* Ta5MoSi4 (P4/m): PET-OMat-S (machine-learned potential) formation energy -0.53 eV/atom
* Tl₄MnSnF₁₂ (No. 166), (0001) biaxial strain, ε = -0.5%: DFT-r2SCAN lattice constant a 6.020 Å, lattice constant c 29.77 Å, density 6.501 g/cm³, mean distance to the nearest neighbour 2.143 Å, shortest distance from Tl to its first shell of neighbours 2.989 Å, longest distance from Tl to its first shell of neighbours 3.097 Å